DFT results

MnP-type NiSi with S substituted on Si sites at the (111) twin boundary, substituting on the most compressed Si site, one solute atom per 1.14 nm² by r2SCAN meta-GGA (remark: not checked against measurements) -> energy of the segregated solute minus that of the solute on a substitutional site in bulk NiSi -0.10 eV
zinc-blende indium phosphide [F-43m], O_P defect, neutral, 1 unpaired electron, 1e20 defects/cm³ by PBEsol (partly with r²SCAN force constants) + T-matrix and Boltzmann transport (remark: the same calculation in r2SCAN missed its lab check; leaves out scattering by the defect's spin or reorientation) -> drop in κ_lat at T = 300 K 31 %, increase in thermal resistivity at 300 K 8.8 m K/kW
reaction HN(CH3)2* → N(CH3)2* + H* on Si-terminated tetragonal MoSi2(112) precovered with 2.4 N(CH3)2 per nm², 1.24 nm² cell by optB88-vdW//rev-vdW-DF2 (remark: not checked against measurements) -> Δ_rE for separately adsorbed species -0.26 eV
cubic Y2O3 [Ia-3], As migration by the interstitial mechanism, path: the lowest for long-range travel, charge -1 by r2SCAN meta-GGA (remark: a rival form or path lies close; it may have changed its form; not checked against measurements) -> activation energy for migration under hydrostatic strain, volume change +1.5% 1.157 eV
1L-GeSe in the SnS-type phase, at -2% strain along the armchair axis with the other axis held, uniform polarization reversal at fixed lattice by DFT-LDA (remark: not checked against measurements) -> energy barrier for polarization reversal 4.16 meV per 4-atom cell
a shorted capacitor of polar (Pca21) Hf0.5Zr0.5O2 (001) between O-ended IrO2(100) electrodes, 8 cation planes thick, ordered alloy, rutile IrO2 strained to fit the film, abrupt single-domain model, polarization counted from cubic fluorite, polarized from bottom to top, with one O moved from the film's outermost layer into the electrode at the top interface, one per 79 Å², neutral cell by LDA on r²SCAN+rVV10 geometries (remark: not checked against measurements; an electrode reconstructed; an unfinished lab check has two electrodes in the wrong order; the film became distorted at an interface) -> O transfer energy from the film into the electrode 5.35 eV
a-In–Ga–Zn–O with cation ratio In:Ga:Zn = 1:1:4, Ga atom (bonded to 4 O; 3.88 Å from the defect) at interstitial H (charge -1; as H on metal; nearest metals Zn at 1.6 Å, Zn at 1.7 Å, Zn at 2.9 Å, Ga at 3.2 Å and In at 3.5 Å) by LAK on r²SCAN geometries (remark: such values missed their lab check; a learned potential made the glass; usually not the lowest form at this charge; includes a lasting rearrangement of the glass) -> ⁷¹Ga QCC (C_Q) -14.8 MHz
B at the (11-21)[1-100] symmetric tilt boundary in hexagonal close-packed Ru, interstitial, 1.19 solute atoms per nm² by r2SCAN meta-GGA -> minimum B-Ru distance 1.96 angstrom, Bader charge q_B of the B impurity -0.06 e, Δδ_n (normal expansion, relative to clean GB) 0.07 angstrom
pair of neutral Ni and Mo atoms in vacuum, lowest electronic state found by scalar-relativistic r²SCAN -> highest occupied orbital eigenvalue ε_H at 0.25 Å -2.86 eV, highest occupied orbital eigenvalue ε_H at 0.3 Å -4.59 eV, highest occupied orbital eigenvalue ε_H at 0.35 Å -3.82 eV, highest occupied orbital eigenvalue ε_H at 0.4 Å -3.74 eV, highest occupied orbital eigenvalue ε_H at 0.45 Å -3.96 eV, highest occupied orbital eigenvalue ε_H at 0.5 Å -4.19 eV
a-In–Ga–Zn–O with cation ratio In:Ga:Zn = 1:4:1, O atom (bonded to 2 In and 1 Ga; 2.71 Å from the defect) at an O vacancy (charge +2; the missing O was bonded to 2 In and 1 Ga; nearest metals Ga at 2.2 Å, In at 2.5 Å, In at 2.6 Å, Ga at 3.1 Å and In at 3.4 Å) by LAK on r²SCAN geometries (remark: such values missed their lab check; a learned potential made the glass) -> ¹⁷O C_Q 4.60 MHz
second transition state in the aqueous cleavage of the B-O bond of B(OH)2-OSi(OH)3 (a cluster model of borosilicate glass) by HF with H3O⁺, 3 further explicit waters, etchant at 1 mol/L, its parts already together, associative path; at this point: H transfer by B3LYP-D4/C-PCM -> B–O distance to the leaving group 1.459 angstrom, modulus of the imaginary frequency ω_i 465 cm^-1
silicon (100) surface in the 2×1 reconstruction with one fluorine atom at each end of every dimer, etch step (*Ge)2(*GeF)SiF + HF(g) → (*Ge)(*GeF)SiF2 + *GeH (HF breaking the Si-Ge back bond; Ge in place of three of the site's Si neighbours), 1.18 nm² cell by RPBE//r²SCAN+rVV10 (remark: not checked against measurements) -> energy change on adsorption of the intact reactant (negative if bound) 0.00 eV, energy of the product state with respect to the non-interacting reactants -0.19 eV